First-principles data

According to LAK on r2SCAN geometries, an O atom (bonded to 4 In; 3.21 Å from the defect) at interstitial H (charge -1; as H on metal; nearest metals Ga at 1.7 Å, Ga at 2.2 Å, In at 2.3 Å, In at 2.9 Å and Ga at 3.1 Å) in amorphous indium-gallium oxide (1:1 In:Ga) (remark: such values missed their lab check; a learned potential made the glass; usually not the lowest form at this charge; includes a lasting rearrangement of the glass) has a ¹⁷O NMR quadrupolar coupling parameter C_Q of 1.30 MHz.
At the r2SCAN meta-GGA level, an O atom (bonded to 1 Ga and 3 Zn; 3.91 Å from the defect) at an O vacancy (charge +2; the missing O was bonded to 2 In and 2 Zn; nearest metals Zn at 2.1 Å, In at 2.3 Å, In at 2.4 Å, Zn at 2.6 Å and Ga at 3.2 Å) in non-crystalline InGaZnO4 (remark: such values missed their lab check; a learned potential made the glass) shows a ¹⁷O NMR quadrupolar coupling parameter C_Q of -3.12 MHz and a quadrupole asymmetry parameter η of 0.47.